crystal	symmetry	case	theory	result
tetragonal YInSc2Te2 (yttrium indium scandium telluride)	P4mm, No. 99	ε_biax = +1.6% in the (001) plane, all other strains zero	PET-OMat-S (machine-learned potential)	lowest optical phonon at the zone centre (negative if imaginary) 24.84 cm⁻¹
rhombohedral ordered Sc0.5In0.5N	R-3m, No. 166	-	GGA-PBEsol	lowest optical phonon at the zone centre (negative if imaginary) 103.6 cm⁻¹; mean electronic relative permittivity 9.895; mean linear thermal expansion coefficient at 300 K 9.055 10⁻⁶/K; thermal expansion coefficient across the c axis at 300 K 9.050 10⁻⁶/K; thermal expansion coefficient along the c axis at 300 K 9.064 10⁻⁶/K; mean Grüneisen parameter at 300 K 1.899
tetragonal Nb-Cu compound Nb8Cu	I4/mmm, No. 139	-	GGA-PBEsol	lowest optical phonon at the zone centre (negative if imaginary) 110.3 cm⁻¹
YScZn4	C2/m	-	GGA-PBEsol	lowest optical phonon at the zone centre (negative if imaginary) 55.45 cm⁻¹
Li2CdSn	F-43m	-	PET-MAD-S 1.6 (machine-learned potential)	lowest optical phonon at the zone centre (negative if imaginary) 123.6 cm⁻¹
9R-BaRuO3	R-3m, No. 166	-	r²SCAN	lowest optical phonon at the zone centre (negative if imaginary) 70.20 cm⁻¹
cubic Zr-Ir-Li-Al compound ZrIrLiAl	F-43m, No. 216	keeping the ZrIrCuAl lattice	HSE06	lowest optical phonon at the zone centre (negative if imaginary) 141.8 cm⁻¹
hexagonal Ag-Sn compound Ag5Sn	P-62m, No. 189	(0001) in-plane biaxial strain of -2%	GGA-PBEsol	lowest optical phonon at the zone centre (negative if imaginary) 61.59 cm⁻¹